| Formula | Method | Remark | Energy with respect to the hexagonal diamond structure [meV/atom] |
|---|---|---|---|
| BC8 Si | PET-OMat-S (machine-learned potential) | - | 148.8 |
| ST12 Ge | revPBE | doubtful: it includes the strain energy of another functional's geometry | 131.6 |